wz-GaN, (0001) film, +3% biaxial strain, single-domain / DFT (LDA) (remark: not checked against measurements) / piezoelectric constant e33 1.15 C/m² / piezoelectric constant e31 -0.18 C/m² / piezoelectric constant e15 -0.17 C/m² / piezoelectric constant e31,f of a clamped film -0.47 C/m²
In-doped wurtzite GaN with In on 16.7% of cation sites, (0001) film, ε_xx = ε_yy = 0%, single SQS cell (Ga40In8N48), single ferroelectric domain / r2SCAN+rVV10 (remark: not checked against measurements) / piezoelectric constant e33 0.89 C/m² / piezoelectric constant e31 -0.48 C/m² / piezoelectric constant e15 -0.34 C/m² / piezoelectric constant e31,f of a clamped film -0.73 C/m²
Sc-doped wurtzite GaN with Sc on 12.5% of cation sites, σ = 0, monodomain, single SQS configuration, Ga42Sc6N48 / hybrid DFT (HSE06) (remark: not checked against measurements) / piezoelectric constant e33 1.05 C/m² / piezoelectric constant e31 -0.46 C/m² / piezoelectric constant e15 -0.28 C/m² / piezoelectric constant e31,f of a clamped film -0.81 C/m²
vacancy-compensated, anion-doped Pca2₁ Hf0.5Zr0.5O2 with N on 3.12% of anion sites and 1.56% of O sites empty, single-domain (001) epitaxial film at +2% in-plane biaxial strain, single Hf16Zr16O61N2 SQS, 1 ∥ long axis, 3 ∥ polarization defined relative to the fluorite phase / DFT (PBEsol) (remark: not checked against measurements) / piezoelectric constant e33 -1.72 C/m² / piezoelectric constant e31 -2.46 C/m² / piezoelectric constant e32 -1.68 C/m² / piezoelectric constant e15 -0.48 C/m² / piezoelectric constant e24 0.53 C/m²
B-doped wurtzite AlN with B on 4.17% of cation sites, (0001) film, ε_xx = ε_yy = -3%, single SQS cell (Al46B2N48), single ferroelectric domain / DFT (LDA) (remark: not checked against measurements) / piezoelectric constant e33 1.08 C/m² / piezoelectric constant e31 -0.81 C/m² / piezoelectric constant e15 -0.57 C/m² / piezoelectric constant e31,f of a clamped film -1.09 C/m²
wz-AlN with B on 16.7% of all cation sites, added plane by plane to adjacent (0001) layers, Al40B8N48 supercell, zero stress, monodomain / DFT (r2SCAN) (remark: not checked against measurements) / piezoelectric constant e33 1.55 C/m² / piezoelectric constant e31 -0.40 C/m² / piezoelectric constant e15 -0.30 C/m² / piezoelectric constant e31,f of a clamped film -0.83 C/m²
Pr-doped polar orthorhombic ZrO2 (Pca2₁) with Pr on 6.25% of cation sites and charge-compensating vacancies on 1.56% of O sites, mechanically free, single Zr30Pr2O63 SQS, monodomain, long axis as 1, polarization as 3, sign of P taken from the fluorite reference / DFT (PBEsol) (remark: not checked against measurements) / piezoelectric constant e33 -1.62 C/m² / piezoelectric constant e31 -1.42 C/m² / piezoelectric constant e32 -1.79 C/m² / piezoelectric constant e15 -0.25 C/m² / piezoelectric constant e24 0.74 C/m²
polar orthorhombic (Pca21) Hf0.5Zr0.5O2, (001) film at +1% biaxial strain, one quasi-random Hf16Zr16O64 cell, single domain, axis 1 the long one and 3 along the polarization as counted from fluorite / DFT (PBEsol) (remark: not checked against measurements) / piezoelectric constant e33 -1.75 C/m² / piezoelectric constant e31 -2.08 C/m² / piezoelectric constant e32 -1.69 C/m² / piezoelectric constant e15 -0.38 C/m² / piezoelectric constant e24 0.65 C/m²
Y-doped wurtzite Al0.67Sc0.33N with Y on 16.7% of cation sites, (0001) film, ε_xx = ε_yy = -1%, single SQS cell (Al24Sc16Y8N48), single ferroelectric domain / DFT (LDA) (remark: not checked against measurements) / piezoelectric constant e33 3.01 C/m² / piezoelectric constant e31 -0.89 C/m² / piezoelectric constant e15 -0.31 C/m² / piezoelectric constant e31,f of a clamped film -3.44 C/m²
wurtzite AlN with Ca on 25% of the cation sites and Zr on 25% of the cation sites, stress-free, one quasi-random Al24Ca12Zr12N48 cell, single domain / r2SCAN+rVV10 (remark: not checked against measurements) / piezoelectric constant e33 2.88 C/m² / piezoelectric constant e31 -0.50 C/m² / piezoelectric constant e15 -0.30 C/m² / piezoelectric constant e31,f of a clamped film -2.60 C/m²
Sc-doped polar orthorhombic HfO2 (Pca2₁) with Sc on 6.25% of cation sites and charge-compensating vacancies on 1.56% of O sites, single-domain (111) epitaxial film at +1% in-plane biaxial strain, single Hf30Sc2O63 SQS, 1 ∥ long axis, 3 ∥ polarization defined relative to the fluorite phase / DFT (PBEsol) (remark: not checked against measurements) / piezoelectric constant e33 -1.09 C/m² / piezoelectric constant e31 -1.68 C/m² / piezoelectric constant e32 -1.36 C/m² / piezoelectric constant e15 -0.26 C/m² / piezoelectric constant e24 0.66 C/m²
Si-doped polar orthorhombic HfO2 (Pca2₁) with Si on 6.25% of cation sites, single-domain (111) epitaxial film at +1% in-plane biaxial strain, single Hf30Si2O64 SQS, 1 ∥ long axis, 3 ∥ polarization defined relative to the fluorite phase / DFT (r2SCAN) (remark: not checked against measurements) / piezoelectric constant e33 -2.69 C/m² / piezoelectric constant e31 -4.01 C/m² / piezoelectric constant e32 -2.05 C/m² / piezoelectric constant e15 -0.89 C/m² / piezoelectric constant e24 0.59 C/m²
Y-doped wurtzite Al0.75Sc0.25N with Y on 8.33% of cation sites, (0001) film, ε_xx = ε_yy = +3%, single SQS cell (Al32Sc12Y4N48), single ferroelectric domain / DFT (PBEsol) (remark: not checked against measurements) / piezoelectric constant e33 3.58 C/m² / piezoelectric constant e31 -0.75 C/m² / piezoelectric constant e15 -0.12 C/m² / piezoelectric constant e31,f of a clamped film -3.97 C/m²
La-doped wurtzite GaN with La on 8.33% of cation sites, σ = 0, monodomain, single SQS configuration, Ga44La4N48 / DFT (LDA) (remark: not checked against measurements) / piezoelectric constant e33 0.99 C/m² / piezoelectric constant e31 -0.53 C/m² / piezoelectric constant e15 -0.40 C/m² / piezoelectric constant e31,f of a clamped film -0.84 C/m²
B-doped wurtzite GaN with B on 2.08% of cation sites, σ = 0, monodomain, single SQS configuration, Ga47BN48 / DFT (r2SCAN) (remark: not checked against measurements) / piezoelectric constant e33 0.70 C/m² / piezoelectric constant e31 -0.40 C/m² / piezoelectric constant e15 -0.27 C/m² / piezoelectric constant e31,f of a clamped film -0.56 C/m²
polar orthorhombic (Pca21) HfO2 with Y on 6.25% of the cation sites and F on 3.12% of the anion sites, mechanically free, single Hf30Y2O62F2 SQS, monodomain, long axis as 1, polarization as 3, sign of P taken from the fluorite reference / DFT (r2SCAN) (remark: not checked against measurements) / piezoelectric constant e33 -1.25 C/m² / piezoelectric constant e31 -1.77 C/m² / piezoelectric constant e32 -1.42 C/m² / piezoelectric constant e15 -0.30 C/m² / piezoelectric constant e24 0.60 C/m²